Formula & Space group & Theory & DOS at the Fermi level (SOC included) [per eV per atom] & Spin-orbit-corrected cohesive energy E_coh [eV/atom] \\
\hline
La₂IrPt & P3̄m1 & DFT-r2SCAN & 0.73 & 5.82 \\